DFT results

bixbyite indium(III) oxide, Zr-Zn pair (Zr(In)–Zn(In)), charge +1, spin 1/2, on the In site with 6 O at a mean 2.19 Å and the In site with 6 O at a mean 2.19 Å, about C1 symmetry, nucleus: In with 6 O at 2.12 to 2.26 Å, 2.26 Å from the atom with the most spin
functional: HSE06
remark: the isotropic part lacks core polarization
¹¹⁵In isotropic hyperfine constant: -61.0 MHz
anisotropic ¹¹⁵In hyperfine interaction constant b (A∥ = a + 2b): -2.33 MHz